First-principles data

According to r2SCAN, the (001) face of lanthanum copper germanide (LaCu2Ge2) in No. 139 (outermost layer La, subsurface Ge) has a workfunction of 2.08 eV.
At the r2SCAN level, the (11-21) face of ErCuSn intermetallic in No. 194 (outermost layer Er, subsurface CuSn) shows a workfunction of 3.40 eV.
At the r2SCAN level, the (010) surface of Y4Pd3Ge in Pmm2 (ending in Y2Pd2 over Y2PdGe) shows a workfunction of 3.37 eV.
According to r2SCAN, the (101) face of strontium niobium oxide (Sr3Nb2O7) in No. 139 (outermost layer Sr, subsurface O, Sr and O) has a workfunction of 2.33 eV.